monoclinic HfO2 (space group P2_1/c, monoclinic), arsenic substituting for hafnium (AsHf), total magnetic moment 0 μB for q = +1 and 1 μB for q = 0
functional: DD-r²SCAN
remark: one charge is never the lowest (negative U)
mass-weighted displacement ΔQ between the charge states (+1/0): 5.19 amu^½ Å
largest displacement of an atom between the charge states (+1/0): 0.54 Å

4H-SiC (space group P6_3mc, hexagonal), interstitial nitrogen (N(i)), total magnetic moment 0 μB for q = +1 and 1 μB for q = 0
functional: HSE06
mass-weighted displacement ΔQ between the charge states (+1/0): 0.80 amu^½ Å
largest displacement of an atom between the charge states (+1/0): 0.08 Å

Si-I, substitutional rhodium dopant (RhSi), total magnetic moment 1 μB for q = 0 and 0 μB for q = -1
functional: DD-r²SCAN
mass-weighted displacement ΔQ between the charge states (0/-1): 2.28 amu^½ Å
largest displacement of an atom between the charge states (0/-1): 0.14 Å

alpha-quartz SiO2 (space group P3221), Hf on Si's site next to interstitial H, net spin 1 μB at charge 0 and 0 μB at charge -1, in a metastable form at charge -1
functional: HISS
remark: one charge is never the lowest (negative U)
mass-weighted displacement ΔQ between the charge states (0/-1): 6.40 amu^½ Å
largest displacement of an atom between the charge states (0/-1): 0.67 Å